## ordered Hf<sub>1.5</sub>Zr<sub>0.5</sub>N<sub>2</sub>Se (Cm, #8)
PBEsol results
mean electronic dielectric constant ε<sub>∞</sub>: 10.15
n<sub>∞</sub> (orientational average): 3.187

## HgPbCl<sub>6</sub> (mercury lead chloride) (R-3, #148), lattice parameters set to HgSnCl<sub>6</sub> values
r2SCAN results
remark: doubtful
mean electronic dielectric constant ε<sub>∞</sub>: 5.356
n<sub>∞</sub> (orientational average): 2.314